Calculated properties

Formula	Space group	Case	Method	Remark	Result
Ga4BPAs4	#44	ε_biax = -1% in the (100) plane	PET-OMAD-S (machine-learned potential)	-	total energy per atom referenced to zero strain 2.176 meV/atom; ⟨σ∥⟩ (tension positive) -1.723 GPa
CuO2F	#20	ε_biax = -3% in the (001) plane	r2SCAN+D3(BJ)	doubtful	total energy per atom referenced to zero strain 9.961 meV/atom